Computed values

With HLE17, we obtain for tetragonal K2PbTa2O7 (space group No. 139) a hole effective mass m_h* harmonically averaged over directions of 1.317 mₑ.

Calculations on monoclinic TlZn2I5 (space group No. 5) (with the lattice vectors of CsZn2I5) with r2SCAN (remark: doubtful) yield a hole effective mass m_h* harmonically averaged over directions of 2.013 mₑ.

Calculations on AgAuZnSiS4 (space group I-4) (+2% biaxial strain in the (001) plane) with HSE06 (remark: doubtful) yield a hole effective mass m_h* harmonically averaged over directions of 1.035 mₑ.

With SG4, we obtain for tetragonal Mg2SnSe4 (space group No. 121) a hole effective mass m_h* harmonically averaged over directions of 0.531 mₑ, a Hill shear modulus of 10.25 GPa, a Hill-averaged Young's modulus of 26.87 GPa, a stiffness matrix element C11 of 32.06 GPa and a stiffness matrix element C12 of 14.27 GPa.

Calculations on SnClI (space group Pnma) with optB88-vdW (remark: doubtful) yield a hole effective mass m_h* harmonically averaged over directions of 0.709 mₑ.

Calculations on AlGa3PAs2Sb (space group P1) with PBEsol yield a hole effective mass m_h* harmonically averaged over directions of 0.130 mₑ.

Calculations on Cs2BaCdAs2 (space group I4mm) with r2SCAN (remark: doubtful: two programs disagree under PBEsol) yield a hole effective mass m_h* harmonically averaged over directions of 4.888 mₑ.

With r2SCAN, we obtain for Ga4Al3P6As (space group R3m) a hole effective mass m_h* harmonically averaged over directions of 0.337 mₑ.

With r2SCAN, we obtain for ZnPb4S2Se3 (space group I-4m2) a hole effective mass m_h* harmonically averaged over directions of 0.577 mₑ.

With rev-vdW-DF2, we obtain for CSe2 (space group P42/mnm) (remark: doubtful) a hole effective mass m_h* harmonically averaged over directions of 1.551 mₑ.

Calculations on trigonal NaLiV2S4 (space group No. 164) with TM yield a hole effective mass m_h* harmonically averaged over directions of 1.078 mₑ.

Calculations on monoclinic Rb2H4AsPO8 (space group No. 5) with PBEsol (remark: doubtful) yield a hole effective mass m_h* harmonically averaged over directions of 6.401 mₑ.